Simulation summary

Ca2Pd2Au3 (space group C2/m), (100) facet, 13.4 Å slab / HSE / vacuum work function 3.33 eV
Pb6SSe4Te (space group P1) / r²SCAN / cell length a 4.386 angstrom / b 8.836 angstrom / lattice constant c 9.808 angstrom
TaNbMo2C2 (space group P3m1), point defect v_C^{0} (next to 3 Mo and 3 Ta), 24-atom supercell / r²SCAN / mean outward relaxation of the nearest neighbours around the defect 0.016 angstrom / maximum host-atom displacement Δr_max 0.076 angstrom
Mg3Sn5O8 (space group P4mm), point defect Ge_Sn (site 1 of 4), 1 out of 10 / GW (G0W0 from PBE) / calculated widest DOS gap near the Fermi level E_F 1.765 eV / calculated gap between the highest occupied and lowest unoccupied levels 1.765 eV
K2TlGaF6 (space group R-3), point defect H_F, 1 out of 18 / r²SCAN / calculated widest DOS gap near the Fermi level E_F 4.570 eV / calculated gap between the highest occupied and lowest unoccupied levels 4.570 eV
NaLuSeS (space group P2/m) / HSEsol (remark: doubtful: it includes the strain energy of another functional's geometry) / formation energy referenced to the R-3m phases of NaLuSe2 and NaLuS2 11.12 meV per atom
Rb2CdNiF6 (space group Fm-3m), point defect Cu_i^{0}, 30-atom supercell / BEEF-vdW (remark: not the ground state) / total magnetization of the cell 4.999 μB / largest single-site spin moment (m_max) 1.627 μB
Cd2HgSe2Te (space group Imm2), (100) facet, 11.0 Å slab / GGA-PBEsol / VBM depth below vacuum 5.21 eV
Rb2ThAg2Se4 (space group C2/m), point defect Sb_Se (4-fold site), 12.5% Sb doping / r²SCAN / cell length a 15.95 angstrom / b 4.304 angstrom / lattice constant c 8.339 angstrom / mean dopant–neighbour distance over the 4 closest atoms 2.877 angstrom / ΔV/V (per-atom volumes) 2.396 %
Ti2W4CN5 (space group P3m1) / SG4 / N(E) within ~0.4 eV of E_F 0.434 states/eV per atom
Ag2MnF5 (space group C2/c), Mg substituting for Ag, 1 in 8 / r²SCAN / total magnetization of the cell 1 μB / largest single-site spin moment (m_max) 4.362 μB
TiNiAl5 (space group P4/mmm), point defect Pt_Ni, 1 out of 4 / DFT-LDA / N(E) within ~0.4 eV of E_F 0.495 states/eV per atom